Calculated properties

Task: estimate the r2SCAN on HSE06 geometries result for Ag on Sn's site in rutile SnO2 [P42/mnm] (charge 0, spin 1/2, about C2h symmetry).
Answer: net spin on all the Ag atoms 0.34 electrons, net spin on all the O atoms 0.65 electrons and net spin on all the Sn atoms 0.00 electrons

Task: estimate the r2SCAN result for O_i near the interfaces of the HfO₂/SiO₂/Si(001) stack (0.9 Å into the amorphous HfO2 from interface 2, the first interface of SiO2 with HfO2, bonded to 1 Hf + 1 O + 1 Si at charge 0, bonded to 1 Hf + 2 Si at charge -2, Fermi level at the VBM of Si, against O2 molecules) (remark: one site in one model; the defect moves or rebonds away from this site; its depth differs with its charge; not checked against measurements).
Answer: formation energy (charge -1) 0.07 eV

Q: What does transition-state theory on r2SCAN+rVV10 give for the reaction O-H* + PCl3 → O-PCl2* + HCl (first ligand exchange) on hydroxylated α-phase Al₂O₃(0001) at 15.3 bridging OH per nm² (1.37 nm² supercell) (remark: this method missed its lab check on barriers)?
A: The log10 of the rate of crossing the barrier in s⁻¹ (from the gas at 1 Torr, per free site, 100 °C) is -0.9, the log10 of the rate of crossing the barrier in s⁻¹ (from the gas at 1 Torr, per free site, 200 °C) is -0.4, the log10 of the rate of crossing the barrier in s⁻¹ (from the gas at 1 Torr, per free site, 300 °C) is -0.1, the log10 of the rate of crossing the barrier in s⁻¹ (from the gas at 1 Torr, per free site, 400 °C) is 0.2, the log10 of the rate constant of crossing the barrier in s⁻¹ (from the adsorbed state, 100 °C) is 3.4 and the log10 of the rate constant of crossing the barrier in s⁻¹ (from the adsorbed state, 200 °C) is 5.4.

Q: What does RPBE on rescaled r2SCAN geometries give for cleavage fracture on a (111) plane decorated with Os_Rh substitutional defects in Rh [Fm-3m] (osmium sheet concentration 4.0/nm², equivalent to 1 in every 4 primitive planar cells, neutral supercell, split at an interlayer distance of 2.19 Å) (remark: not checked against measurements; may be of another magnetic state)?
A: The relaxed work of separation (both faces together) is 3.90 J/m².

Q: What does r2SCAN-D4//ωB97X-D3(BJ) give for the vapor-phase conversion of Sn(C₂H₅)₂(CH₃)₂ and Zn(C₂H₅)₂ into Sn(C₂H₅)₃(CH₃) and Zn(C₂H₅)(CH₃) by exchange of ligands (remark: not checked against measurements)?
A: The reaction enthalpy at 298 K is -7.7 kJ/mol.

Q: What does r2SCAN give for an O atom (bonded to 4 Zn; 3.38 Å from the defect) at an O vacancy holding one H (charge -1; as H on metal; the missing O was bonded to 4 Zn; nearest metals Zn at 1.6 Å, Zn at 1.8 Å, Zn at 1.8 Å, Zn at 2.5 Å and Zn at 3.4 Å) in amorphous Ga-Zn-O with Ga:Zn = 1:5 (remark: such values missed their lab check; a learned potential made the glass; metals trap two of the electrons, and in HSE06 such forms are almost never as stable as charge +1)?
A: The quadrupole coupling C_Q of ¹⁷O is -1.68 MHz and the field-gradient asymmetry η is 0.58.

Task: estimate the r2SCAN result for O on S's site at the perfect screw dislocation in ZnS [F-43m] (Burgers vector 1/2⟨110⟩, line along ⟨110⟩, core structure: shuffle set, in the middle of a six-membered ring, one defect per 15.2 Å of line) (remark: this method missed its lab check in Si; the core shifts or is rebuilt, so it depends on the defects' spacing).
Answer: binding energy to the dislocation (positive if they attract, charge 0) 0.54 eV

Q: What does HSE06 ΔSCF on r2SCAN+rVV10 geometries give for a C atom (in C9H24HfN3; bonded to 3 H and C; one of 3 alike) of reacted Hf(NEtMe)4 (split into C9H24HfN3 (on Al and N) and C3H8N (on Al)) on clean (10-10)-oriented AlN surface (surface coverage 0.59 nm⁻²) (remark: not checked against measurements; other products may be lower)?
A: The core-level C 1s binding-energy shift (relative to C bonded to 3 H and C in gaseous Hf(NEtMe)4) is 0.03 eV.

Task: estimate the HSE06 on r2SCAN geometries result for an O atom (bonded to 3 Ga at 1.86 to 1.91 Å) in amorphous indium gallium zinc oxide with an atomic ratio of In:Ga:Zn = 1:4:1 (quenched sample no. 7, free of defects) (remark: such values missed their lab check; a learned potential made the glass).
Answer: quadrupole coupling C_Q of ¹⁷O 4.60 MHz

Q: What does PBEsol with a finer k-mesh on r2SCAN+rVV10 geometries give for the short-circuited TiN(111)/Pca2_1-Hf₀.₅Zr₀.₅O₂(001)/TiN(111) heterostructure with each electrode terminated by its Ti plane (8 cation planes, ordered alloy model, TiN in the rock-salt structure strained to fit the film, abrupt interfaces with a single polar domain, P counted from cubic fluorite, top-interface first electrode plane with its metal swapped for Mo, polarized away from the top interface) (remark: the same calculation in HSE06 missed its lab check; the film became distorted at an interface)?
A: The electron barrier (interface that the polarization points away from) is 1.15 eV, the electron barrier (interface that the polarization points toward) is 0.31 eV, the hole barrier (interface that the polarization points away from) is 2.85 eV and the hole barrier (interface that the polarization points toward) is 3.69 eV.

Task: estimate the PBEsol ΔSCF on r2SCAN+rVV10 geometries result for an N atom (in C2H6N; bonded to 2 C, and to Ti of the surface) of the adsorbed product of the step Ta(NMe2)5 → Ta(NMe2)4* + NMe2* on clean anatase TiO₂(101) surface (surface coverage 0.86 nm⁻²) (remark: not checked against measurements; the product may have lower forms).
Answer: core-level N 1s binding-energy shift (relative to N bonded to 2 C and Ta in gaseous Ta(NMe2)5, a mean over 5 such atoms) 0.11 eV

Q: What does r2SCAN+rVV10 give for an MFM capacitor at 0 V (ferroelectric: Pca21 Hf₀.₅Zr₀.₅O₂ (111), both electrodes: Ir (111)) (6 cation planes thick, ordered alloy, fcc Ir strained to fit the film, abrupt single-domain model, polarization counted from cubic fluorite, with 1 O added for each outermost cation at its top interface, polarized away from the top interface, at the interface that the polarization points toward) (remark: not checked against measurements)?
A: The distance from the film's outermost cations to the electrode's first plane is 2.83 Å, the buckling of the electrode's first plane is 0.19 Å, the Bader charge of the nearer half of the electrode is -0.94 e/nm², the mean Bader charge of the film's outermost O is -1.24 e and the greatest height of the film's O beyond its outermost cations is 0.83 Å.

Task: estimate the r2SCAN+rVV10 result for a gain peak (mostly the C-H stretch of CH bonded to two C and Ru) in the infrared difference spectrum (after less before, reacting groups only, field normal to the surface, 20 cm-1 line width) of the step Si-H* + Ru(EtCp)(dmpd) → Si-Ru(EtCp)* + Hdmpd (dmpd = 2,4-dimethylpentadienyl) on Si(100)-(2×1):H with one H bonded to each Si of every dimer (cell area 1.2 nm²) (remark: the product may have lower forms).
Answer: harmonic wavenumber 3227 cm-1

Task: estimate the r2SCAN+rVV10 result for perovskite CaTiO3 with 1 K for Ca and 1 Ta for Ti in 8 formula units (one quasi-random cell, stress-free, space group P1, pseudocubic axes a ≤ b ≤ c) (remark: not checked against measurements; the perovskite cell's tilts and polarity may come from its cation order; includes local shifts around the defects).
Answer: mean polar displacement of Ti along a 0.016 Å, mean polar displacement of Ti along b 0.032 Å and mean polar displacement of Ti along c 0.067 Å

Task: estimate the HSE06 on r2SCAN geometries result for an O atom (bonded to 2 In and 1 Zn at 2.01 to 2.10 Å) in amorphous indium gallium zinc oxide with an atomic ratio of In:Ga:Zn = 2:1:2 (quenched sample no. 6, free of defects) (remark: such values missed their lab check; a learned potential made the glass; the sign means little, as η is near 1).
Answer: quadrupole coupling C_Q of ¹⁷O -4.63 MHz

Q: What does rev-vdW-DF2 give for the band of the Si-O stretch of OH bonded to Hf and Si (one mode per cell) at the reacting site after the step O-H* + O-Hf(OH)3* → (O)2Hf(OH)2* + H2O (earlier: HfCl4 binds at O-H and loses Cl as HCl, then H2O replaces the grafted group's Cl with OH, releasing HCl (three times)) on amorphous SiO2 with 4.1 OH per nm² (1.5 nm² cell) (remark: not checked against measurements; one small patch, and a learned potential made the glass; the product may have lower forms)?
A: The infrared intensity (per cell, field normal to the surface) is 9.1 km/mol.

Task: estimate the binary-encounter-Bethe (BEB) theory on G0W0 levels//ωB97X-D3(BJ) result for gaseous AsH(SiH3) (name: hydrido(silyl)arsenic) (remark: this method missed its lab check).
Answer: peak total electron-impact ionization cross section 9.60 Å²

Task: estimate the r2SCAN+rVV10 result for a vacuum-separated Hf₀.₅Zr₀.₅O₂ (100) slab containing 8 cation planes and constructed from the tetragonal structure (space group P42/nmc) (alternating Hf/Zr planes, 2 Cl substituting for each of 1 O per 37 Å² per side, indexed to a 3.6 × 3.6 × 5.2 Å cell) (remark: not checked against measurements).
Answer: surface energy (mean of both faces, relative to the crystal and free HCl and H2O at 0 K) 0.66 J/m², energy relative to the bulk monoclinic (P21/c) phase and free HCl and H2O at 0 K 286.0 meV per cation, energy of the crystal that it was cut from relative to the bulk monoclinic (P21/c) phase 94.5 meV per cation and magnitude of the difference between its faces' vacuum levels 0.00 eV

Task: estimate the harmonic transition-state theory on r2SCAN+rVV10//rev-vdW-DF2 result for the reaction TiF₄* + SiI₃* → TiF₃* + SiFI₃* on the Si/Ti-terminated Ti₅Si₃(0001) surface (remark: the same calculation in rev-vdW-DF2 missed its lab check on barriers; run without spin, with rev-vdW-DF2's change with spin added; the program warned about an electronic state).
Answer: log10 of the forward rate constant in s⁻¹ (200 °C, per site at unit coverages) -7.5, log10 of the forward rate constant in s⁻¹ (300 °C, per site at unit coverages) -3.9, log10 of the forward rate constant in s⁻¹ (400 °C, per site at unit coverages) -1.3 and log10 of the backward rate constant in s⁻¹ (300 °C, per site at unit coverages) 12.4

Task: estimate the ωB97M-V/SMD//B3LYP-D4 result for the Ge-Ge bond oxidation of GeH(GeH₃)(OH)-GeH₃ (germanium cluster model) by peracetic acid with HF in aqueous solution (stepwise oxidation mechanism, with 3 additional explicit waters, etchant as a preformed complex at 1 M) (remark: this method missed its lab check; B3LYP-D4 and ωB97M-V disagree, so the saddle may be misplaced; probably too high, as this functional overestimates saddles with a long O-O bond; ωB97M-V's barriers for Ge and SiGe are far above those from measured etch rates).
Answer: gas-phase electronic part of the Gibbs energy barrier at 25 °C 82.9 kJ/mol, continuum solvation part of the Gibbs energy barrier at 25 °C -23.9 kJ/mol, zero-point part of the Gibbs energy barrier at 25 °C -0.5 kJ/mol, thermal enthalpy part of the Gibbs energy barrier at 25 °C 4.7 kJ/mol and entropic (-TΔS) part of the Gibbs energy barrier at 25 °C 46.9 kJ/mol

Task: estimate the DD-r2SCAN + one-dimensional multiphonon theory with HSE06 coupling result for Sc on La's site in hexagonal La2O3 [P-3m1] (net spin 1 μB at charge +1 and 0 μB at charge 0) (remark: the host also self-traps holes; from an extrapolated curve; such values missed their lab check badly, and real capture can be far faster).
Answer: direct multiphonon capture cross-section at 300 K (hole capture at charge 0) 7.4e-15 cm²

Task: estimate the binary-encounter-Bethe (BEB) theory on Hartree-Fock orbitals with an ωB97M-V threshold result for gaseous PMe2(SiMe3) (name: dimethyl(trimethylsilyl)phosphine) (remark: not checked against measurements).
Answer: electron-impact ionization rate coefficient (Maxwellian electrons, kT = 2 eV) 8.3e-16 m³/s, electron-impact ionization rate coefficient (Maxwellian electrons, kT = 3 eV) 5.4e-15 m³/s, electron-impact ionization rate coefficient (Maxwellian electrons, kT = 5 eV) 3.2e-14 m³/s and electron-impact ionization rate coefficient (Maxwellian electrons, kT = 10 eV) 1.6e-13 m³/s

Task: estimate the transition-state theory on rev-vdW-DF2//r2SCAN+rVV10 result for the reaction Ga-N-H* + BCl3 → Ga-N-BCl2* + HCl (next cycle's ligand exchange; following N-H* + GaMe3 → N-GaMe2* + CH4 and then N-GaMe2* + NH3 → N-GaMe(NH2)* + CH4 and then N-GaMe(NH2)* + NH3 → N-Ga(NH2)2* + CH4; the grafted Ga is bonded to one N and one NH2 of the surface) on β-Si3N4(0001) with 6.0 NH2 and 6.0 NH per nm² (1.50 nm² cell) (remark: r2SCAN+rVV10 missed its lab check on barriers; the products lie above the transition state).
Answer: log10 of the rate constant of crossing the barrier in s⁻¹ (from the adsorbed state, 100 °C) 1.8, log10 of the rate constant of crossing the barrier in s⁻¹ (from the adsorbed state, 200 °C) 4.2, log10 of the rate constant of crossing the barrier in s⁻¹ (from the adsorbed state, 300 °C) 5.8 and log10 of the rate constant of crossing the barrier in s⁻¹ (from the adsorbed state, 400 °C) 6.9

Q: What does ωB97M-V/SMD//B3LYP-D4 give for TS3 for Zr–O bond cleavage in Zr(OH)₃-OZr(OH)₃ (ZrO₂ cluster model) by aqueous HF₂⁻ (4 further explicit waters, etchant at 1 mol/L, a path on which the metal first binds the new group; at this point: Zr-O forms and Zr-O breaks)?
A: The Zr-O Wiberg bond order (bond to the leaving group) is 0.08, the intrinsic atomic orbital charge on the central Zr is 1.78 e, the intrinsic atomic orbital charge on the leaving O is -0.85 e and the Zr-O Wiberg bond order (forming bond) is 0.27.